Calculated properties

1. Cr₃C₂ [Cmcm], Co(Cr) (site 1 of 2), 1 out of 18: OFR2 (remark: doubtful: it includes the strain energy of another functional's geometry) substitution energy 0.6 eV
2. La₄SiAs₂Se [P2/m], Bi(Si), 1 out of 4: DFT (PBEsol) substitution energy -0.9 eV
3. Ti₂AlC MAX phase [P6₃/mmc], Cr(Ti), 1 out of 16: DFT (PBEsol) substitution energy 1.1 eV
4. rock-salt CdSe, Ge(Se), 1 out of 16: DFT (PBEsol) (remark: doubtful) substitution energy 2.5 eV
5. Ag2SbAlTe4 [I-4], Pb substituting for Ag (site 2 of 2), 1 in 10: r2SCAN meta-GGA (remark: doubtful) substitution energy 0.7 eV
6. Pd₈In₂Bi [Cmmm], Zn(In), 1 out of 6: r2SCAN meta-GGA substitution energy 0.8 eV
7. MgAu6 [P4/mmm], Ag substituting for Au (8-fold site), 1 in 24: PET-OMat-S (machine-learned potential) substitution energy 0.1 eV
8. Hf₂Zr₂WC₅ [R3m], Nb(Hf) (site 2 of 2), 1 out of 6: DFT (PBEsol) (remark: doubtful: the cells may differ in a second way, such as a distortion that only some of them made, so their differences needn't come from the stated change) substitution energy 0.5 eV
9. Li3CuCl4 [R3m], O substituting for Cl (site 4 of 4), 1 in 16: r2SCAN meta-GGA substitution energy 0.9 eV
10. Ca3Au4Sn [R-3m], Pt substituting for Au (14-fold site), 1 in 16: DFT (PBEsol) substitution energy 0.0 eV
11. A15 V3Ir [Pm-3n], W substituting for Ir, 1 in 8: DFT (PBEsol) substitution energy 1.8 eV
12. NbPd2Al3 [P4/mmm], Mn substituting for Nb, 1 in 4: HSE06 hybrid DFT (remark: doubtful: it includes the strain energy of another functional's geometry) substitution energy 0.6 eV